Computed values

## tantalum telluride Ta2Te in P4/nmm
r²SCAN+rVV10 results
depth of the highest occupied state below the vacuum level in an isolated layer: 3.79 eV
work function difference ΔΦ between the two faces of a free-standing layer: 0.00 eV
computed Eg(monolayer) − Eg(bulk): 0.00 eV
total magnetic moment per area of an isolated single layer: 0 μB per nm²
exfoliation energy: 32.3 meV/Å^2

## nickel telluride Ni2Te in P-3m1
r²SCAN+rVV10 results
depth of the highest occupied state below the vacuum level in an isolated layer: 4.26 eV
work function difference ΔΦ between the two faces of a free-standing layer: 0.00 eV
computed Eg(monolayer) − Eg(bulk): 0.00 eV
total magnetic moment per area of an isolated single layer: 0 μB per nm²
exfoliation energy: 28.0 meV/Å^2

## platinum thorium chloride PtTh2Cl2 in P-3m1
r²SCAN+rVV10 results
depth of the highest occupied state below the vacuum level in an isolated layer: 3.92 eV
work function difference ΔΦ between the two faces of a free-standing layer: 0.00 eV
computed Eg(monolayer) − Eg(bulk): 0.00 eV
total magnetic moment per area of an isolated single layer: 0 μB per nm²
exfoliation energy: 14.8 meV/Å^2

## barium nitride Ba2N in R-3m
rev-vdW-DF2 results
depth of the highest occupied state below the vacuum level in an isolated layer: 3.10 eV
work function difference ΔΦ between the two faces of a free-standing layer: 0.00 eV
computed Eg(monolayer) − Eg(bulk): 0.00 eV
total magnetic moment per area of an isolated single layer: 0 μB per nm²
exfoliation energy: 41.6 meV/Å^2